Within DFT (r2SCAN), polar orthorhombic (Pca21) ZrO2 with Mg on 6.25% of the cation sites and Mo on 6.25% of the cation sites (stress-free, one quasi-random Zr28Mg2Mo2O64 cell, single domain, axis 1 the long one and 3 along the polarization as counted from fluorite) (remark: not checked against measurements) is found to have a piezoelectric constant d33 of -3.2 pm/V, a piezoelectric constant d31 of -12.7 pm/V, a piezoelectric constant d32 of -3.4 pm/V, a piezoelectric constant d15 of -7.7 pm/V, a piezoelectric constant d24 of 9.2 pm/V and a piezoelectric constant d33,f of a clamped film (along c) of -6.30 pm/V.
Within DFT (r2SCAN), Mg on In's site in InAl3P4 (P-43m) (an ordered alloy) is found to have a Bader charge of the Mg atom (defect charge -1) of 1.61 e.
the reaction Ir(C2H4)2(acac)* → Ir(C2H4)2* + acac* on Ir(211) precovered with 7.7 NH per nm² (1.82 nm² cell, acac: acetylacetonate) was studied in RPBE//rev-vdW-DF2 (remark: the barrier may be far too high, as the path may not begin at the reactant's lowest pose; DFT didn't follow the whole path; the reactant is unbound in this method, so this means little), where its activation barrier from the adsorbed reactant equals 2.31 eV.
An O atom (bonded to 2 In and 2 Zn; 2.92 Å from the defect) at interstitial H (charge -1; as H on metal; nearest metals In at 1.8 Å, In at 1.9 Å, Zn at 2.8 Å, Ga at 2.9 Å and Zn at 3.2 Å) in amorphous multicomponent oxide with In, Ga and Zn cations in a mole ratio of 5:1:3 was studied in HSE06 on r2SCAN geometries (remark: such values missed their lab check; a learned potential made the glass; usually not the lowest form at this charge; the sign means little, as η is near 1), where its quadrupole coupling C_Q of ¹⁷O equals -2.52 MHz.
the gas-phase reaction MoH2Cp2 + Si(NH2)(OSiH3)3 → MoH2(NH2)Cp + Si(OSiH3)3(cyclo[CHCHCHCHCH]) (second reactant: a molecular model of an amino group on oxide; surface modeled: silicon oxynitride) was studied in transition-state theory with Eckart tunneling on ωB97M-V//ωB97X-D3(BJ) (remark: not checked against measurements; another of the model's groups binds in the highest saddle, which may lie too low; part of the path wasn't followed, so the barrier may be higher), where its log10 of the rate constant in cm³ molecule⁻¹ s⁻¹ (100 °C, high-pressure limit) equals -50.9, its log10 of the rate constant in cm³ molecule⁻¹ s⁻¹ (200 °C, high-pressure limit) equals -44.0, its log10 of the rate constant in cm³ molecule⁻¹ s⁻¹ (300 °C, high-pressure limit) equals -39.4 and its log10 of the rate constant in cm³ molecule⁻¹ s⁻¹ (400 °C, high-pressure limit) equals -36.2.
Within DD-r2SCAN, the Cl–vacancy complex ($\mathrm{Cl_{O}}$–$\mathrm{V_{O}}$) in cuprous oxide (#224) (most stable geometry for each charge state) (remark: not checked against measurements) is found to have a transition level above valence band (+1/0) of 1.01 eV, a pressure coefficient of the transition level's height above the valence band (+1/0) of -71 meV/GPa and a pressure coefficient of the transition level's depth below the conduction band (+1/0) of 92 meV/GPa.
Within HSE06 on r2SCAN geometries, an O atom (neighbours In at 2.08 Å (which has 4 O), In at 2.10 Å (6 O), In at 2.15 Å (5 O); 2.6 Å from the defect) at an O vacancy holding two H (charge 0; as two H on metals; the missing O was bonded to 2 In and 2 Ga; nearest metals Ga at 2.2 Å, In at 2.3 Å, In at 2.4 Å, Ga at 2.5 Å and In at 3.4 Å) in amorphous multicomponent oxide with In, Ga and Zn cations in a mole ratio of 2:3:1 (remark: such values missed their lab check; a learned potential made the glass) is found to have a quadrupole coupling C_Q of ¹⁷O of 5.16 MHz and a field-gradient asymmetry η of 0.19.
Within r2SCAN ΔSCF on r2SCAN+rVV10 geometries, an O atom (bonded to O) of intact adsorbed O3 on fluorinated monoclinic HfO$_2$($\bar{1}$11) with a surface F density of 18.3 × 10¹⁴ cm⁻² (surface coverage 0.76 nm⁻²) (remark: not checked against measurements; the surface is metastable, as it has a lower form; less sure, as electrons probably drifted into a level that the hole pulls down) is found to have a core-level O 1s binding-energy shift (relative to O bonded to O in gaseous O3) of -1.41 eV and a final-state (screening) part of the O 1s shift (relative to O bonded to O in gaseous O3) of -3.22 eV.
Within RPBE//rev-vdW-DF2, Ni(CH2CHCH2)Cp adsorbed on Al/Ni-terminated NiAl(110) precovered with 10.7 H per nm² (lateral cell area: 0.94 nm²) (remark: the same calculation in rev-vdW-DF2 missed its lab check on clean surfaces) is found to have a formation energy (against Ni(CH2CHCH2)Cp(g)) of 0.23 eV and a change in adsorption energy from the clean surface (positive if weaker) of 0.06 eV.
Within r2SCAN ΔSCF, an O atom (neighbours Ga at 1.96 Å (which has 4 O), Ga at 1.97 Å (4 O), In at 2.17 Å (4 O); 2.24 Å from the defect) at an O vacancy (charge +2; the missing O was bonded to 3 In and 1 Ga; nearest metals Ga at 2.0 Å, In at 2.3 Å, In at 2.7 Å, In at 2.8 Å and In at 3.1 Å) in amorphous In-Ga mixed oxide with a molar In-to-Ga ratio of 3:1 (remark: not checked against measurements; a learned potential made the glass; without the cell's charged background, about 0.2 eV higher per unit of positive charge) is found to have a core-level O 1s binding-energy shift (relative to its element's mean in the defect-free film) of 1.07 eV.
Within HSE06 on r2SCAN geometries, C-substituted GaSb (F-43m, Sb-site dopant fraction 6.25%, dopant concentration 1.1×10²¹ cm⁻³) (non-SOC calculation, ordered array of charge-neutral dopants, undoped r2SCAN+rVV10 cell parameters) (remark: this method missed its lab check) is found to have a calculated change in the band gap (undoped host with as many holes in jellium) of -0.028 eV, a rise of the absorption edge (undoped host with as many holes in jellium) of 0.669 eV, an optical effective mass (undoped host with as many holes in jellium) of 0.349 m_e and a unscreened plasma energy (undoped host with as many holes in jellium) of 2.08 eV.
The ligand transfer F* + AlH(CH3)2 → H* + AlF(CH3)2, which hands H to a top Li atom (originally bonded to 5 F) on LiF (100) (A = 1.18 nm² per surface cell) was studied in RPBE//r2SCAN+rVV10 (remark: r2SCAN+rVV10 missed its lab check on barriers; no saddle was found; the ligand ends on another atom), where its activation barrier (from the adsorbed state) equals 1.04 eV.
Within hybrid DFT (HSE06), Mn at an interstitial site in ScAl$_7$N$_8$ (#8) (chemically ordered alloy) (remark: a lower state may be missing; this method missed its lab check on levels) is found to have a zero phonon line (hole capture at charge +1) of 3.06 eV, a relaxation energy (hole capture at charge +1) of 0.52 eV, a mean phonon energy (hole capture at charge +1) of 92 meV, a lower bound on the Huang Rhys factor (hole capture at charge +1) of 5.7, a classical barrier to nonradiative capture (hole capture at charge +1) of 3.10 eV and an emission peak if radiative (hole capture at charge +1) of 2.54 eV.
Within DLPNO-CCSD(T)/CBS//B3LYP-D4 plus ωB97M-V/SMD solvation, the aqueous reaction HF + Ge(OH)(GeH3)2(OGeH3) → GeH3(OH) + GeF(OH)(GeH3)2 (undissociated molecules at 1 mol/L in pure water, no explicit solvent) (remark: checked against only a few measurements; the continuum hydrates HF too weakly) is found to have a Gibbs energy of reaction at 25 °C of -31.4 kJ/mol.
The recoil ejection of H from the surface of Si0.5Ge0.5(100)-(2×1), with one H on each dimer atom (kick along the outward normal to the H atom, which has 1 H-Si bond to the surface and lies 0.08 Å below the highest atom, 1.22 nm² cell at 0 K, one trajectory after a recoil of 3.707 eV) was studied in r2SCAN molecular dynamics, where its force pulling the H back (at 2.13 fs) equals 2.88 eV/Å, its force pulling the H back (at 4.91 fs) equals 2.34 eV/Å, its force pulling the H back (at 9.06 fs) equals 0.81 eV/Å and its force pulling the H back (at 14.97 fs) equals 0.34 eV/Å.
An O atom (bonded to 2 Ga and 1 Zn; 2.63 Å from the defect) at an O vacancy (charge 0; the missing O was bonded to 2 Ga and 1 Zn; nearest metals Ga at 1.4 Å, Ga at 1.6 Å, Zn at 2.3 Å, Ga at 2.8 Å and Ga at 3.2 Å) in amorphous Ga-Zn mixed oxide with a molar Ga-to-Zn ratio of 5:1 was studied in HSE06 on r2SCAN geometries (remark: such values missed their lab check; a learned potential made the glass), where its quadrupole coupling C_Q of ¹⁷O equals 6.02 MHz.
Within LC-ωPBE-D3(BJ)/SMD//B3LYP-D4, the aqueous oxidation of the Si-H bond of Si(SiH3)2(OH)-H (a cluster model of silicon) by H2O2 with HF (3 further explicit waters, etchant at 1 mol/L, its parts already together, multistep oxidation) (remark: this method missed its lab check) is found to have a Gibbs energy barrier at 25 °C (largest rise from the reactants or any minimum reached first) of 127.0 kJ/mol and a log10 of the Eyring rate per bond in s⁻¹ (25 °C, 1 mol/L of preassociated etchant) of -9.5.
Within RPBE on r2SCAN+rVV10 geometries, a shorted capacitor of wurtzite AlN (0001) between Ru(0001) electrodes (8 cation planes thick, hcp Ru strained to fit the film, abrupt single-domain model, with 1/3 N added for each outermost cation at its top interface) (remark: not checked against measurements; such voltages were far off in lab checks, mostly with the wrong sign) is found to have a built-in voltage (top electron barrier minus bottom, at zero displacement field) of -0.37 V.
The vacancy–H complex ($\mathrm{V_{Ga}}$–$\mathrm{H_{i}}$) in gallium arsenide (total magnetic moment 2 μB for q = 0 and 1 μB for q = -1) was studied in HISS + one-dimensional multiphonon theory with HSE06 coupling (remark: the spin is unsure; the carrier changes its orbital on the way; from an extrapolated curve; near or past the s-wave limit, so it only shows fast capture; such values missed their lab check badly, and real capture can be far faster), where its direct multiphonon capture cross-section at 300 K (hole capture at charge -1) equals 2.4e-13 cm².
Within HSE06 ΔSCF on r2SCAN+rVV10 geometries, an I atom (in a molecule with no bond to the surface; bonded to 5 F) of intact adsorbed IF5 on (101)-oriented α-cristobalite SiO$_2$ with a single-silanol surface concentration of 4.9 × 10¹⁴ cm⁻² (surface coverage 0.61 nm⁻²) (remark: its lab check passed, but had no case like this) is found to have a core-level I 3d5/2 binding energy (from the vacuum level of the adsorbate-free surface, calibrated to one measured line) of 632.55 eV.
Within BEEF-vdW on rescaled rev-vdW-DF2 geometries, substitutional Zr at a site 2.1 Å below the Cu(111) surface (remark: the same calculation in rev-vdW-DF2 missed its lab check on pure metals) is found to have a substitution energy (Zr taken from solid Zr, Cu returned to solid Cu) of 0.36 eV and a segregation energy (from the like site 4.1 Å deep, negative if this site is favored) of -0.09 eV.
The reaction H(g) → H(surface) on Nb(110) surface carrying 26.1 adsorbed hydrogen atoms per nm², with no termination before adsorption (A = 0.92 nm² per surface cell) was studied in RPBE//r2SCAN+rVV10 (remark: r2SCAN+rVV10 missed its lab check), where its mean reaction energy (from zero up to this coverage) equals -2.83 eV.
The reaction NH3(g) → N(surface) + 3/2 H2(g) on NiSi(010) (Pnma, b < a and b < c) with 14.2 N atoms per nm² adsorbed on the clean surface (A = 1.13 nm² per surface cell) was studied in rev-vdW-DF2//r2SCAN+rVV10 (remark: not checked against measurements; a rebuilt layer, which a real surface needn't reach; the starting surface has a lower form), where its mean reaction energy (from zero up to this coverage) equals 0.04 eV.
the reaction AlBrCl* → AlCl* + Br* on Al-terminated D023-ZrAl$_3$(110) was studied in optB88-vdW//rev-vdW-DF2 (remark: this method puts whole depositions too far uphill), where its reaction energy (each species adsorbed separately) equals 0.08 eV.